Computed values

Q: What does r2SCAN and HSE06 give for Ba3Rh2O9 in R-3c?
A: The static dielectric constant is 17.2.

Q: What does DFT-r2SCAN give for MgZn4S5 in P3m1?
A: The static dielectric constant is 8.1.

Q: What does r2SCAN+U and HSE06 give for orthorhombic CsNiPdF5 in Imma, #74?
A: The static dielectric constant is 7.5.

Task: estimate the r2SCAN+U and HSE06 result for cubic Na3Co(CO3)2Cl in Fd-3, #203.
Answer: static dielectric constant 5.8

Task: estimate the r2SCAN and r2SCAN+rVV10 result for trigonal C7H3N2NaO6 in P3121, #152.
Answer: static dielectric constant 3.9

In experiments on LaNbO4 (C2/c), the static permittivity is 20 (ceramic, at microwave frequency).
Q: What does DFT-r2SCAN give for monoclinic lanthanum niobate?
A: The static dielectric constant is 23.7.

Q: What does DFT-r2SCAN give for orthorhombic Y2HfO5 in Pnma, #62?
A: The static dielectric constant is 21.0.

Q: What does r2SCAN+U and HSE06 give for rhombohedral AlCr2VO6 in R3, #146?
A: The static dielectric constant is 12.0.